According to rev-vdW-DF2, Ni(CH3NC(CH3)NCH2) adsorbed on Ni-terminated δ-Ni2Si(100) (axes b < a < c) has a shortest bond from adsorbate Ni to surface Si of 2.25 Å, a shortest bond from adsorbate Ni to surface Ni of 2.42 Å, a shortest bond from adsorbate C to surface Ni of 1.98 Å, a shortest bond from adsorbate N to surface Ni of 1.92 Å, a Ni-N bond length within the adsorbate of 1.96 Å and a longest C-N bond length within the adsorbate of 1.47 Å.